| crystal | system | method | shortest Fe-Fe distance within the cluster [Å] | shortest distance to a surface S atom [Å] | net Bader charge on the cluster [e] | net Hirshfeld spin moment on the cluster [μB] | adhesion energy against the free cluster frozen in this shape (positive if bound) [eV] |
|---|---|---|---|---|---|---|---|
| Fe4 adsorbed on single-layer 1T-HfS2 | lowest flat-lying form | r2SCAN+rVV10 | 2.33 | 2.18 | 1.60 | 9.4 | 7.98 |